Calculated properties

Crystal & Symmetry & Method & Incompressibility [GPa] \\
\hline
Ba10InGa & I4/mmm & MACE-MPA-0 (machine-learned potential) & 13 \\